| crystal | symmetry | functional | superconducting transition temperature from anisotropic Eliashberg theory including spin-orbit coupling [K] |
|---|---|---|---|
| Ta3Te2 | I4/mmm | anisotropic Eliashberg theory in PBEsol, with spin-orbit coupling | 0.8 |
| WZnAl$_2$ | I4/mmm | anisotropic Eliashberg theory in PBEsol, with spin-orbit coupling | 0.0 |
| Bi$_2$AsTe | R$\bar{3}$m | anisotropic Eliashberg theory in PBEsol, with spin-orbit coupling | 4.1 |
| tetragonal tungsten silicide | I4/mmm | anisotropic Eliashberg theory in PBEsol, with spin-orbit coupling | 0.0 |
| Ta2Te2Se | P21/m | anisotropic Eliashberg theory in PBEsol, with spin-orbit coupling | 1.0 |
| PtAg$_3$ | Pm$\bar{3}$m | anisotropic Eliashberg theory in PBEsol, with spin-orbit coupling | 0.0 |
| Nb$_3$Se$_2$ | I4/mmm | anisotropic Eliashberg theory in PBEsol, with spin-orbit coupling | 0.2 |
| ZrTaC$_2$ | R$\bar{3}$m | anisotropic Eliashberg theory in PBEsol, with spin-orbit coupling | 2.8 |